* Mg3Ni2In2 (No. 166), neutral antisite nickel on the magnesium sublattice (14-fold site), 28 atoms/cell: PBEsol D(E) averaged from about 0.4 eV below to about 0.4 eV above E_F 0.377 states/eV per atom
* Ba2SrAu (No. 123), calcium at the barium position, 1 of 16 replaced: MACE-MPA-0 (machine-learned potential) ΔE_sub 0.07 eV